DFT results

a-InGaZnO4 at a low density of 4.75 g/cm³, O atom (neighbours Ga at 1.82 Å (which has 4 O), Zn at 1.88 Å (3 O), In at 2.54 Å (4 O); 3.37 Å from the defect) at an O vacancy (charge 0; the missing O was bonded to 2 In and 1 Ga; nearest metals In at 1.5 Å, Ga at 1.9 Å, Zn at 3.0 Å, In at 3.1 Å and Ga at 3.4 Å) / HSE06 ΔSCF on r2SCAN geometries (remark: not checked against measurements; a learned potential made the glass; includes a lasting rearrangement of the glass) / core-level O 1s binding-energy shift (relative to its element's mean in the defect-free film) -0.56 eV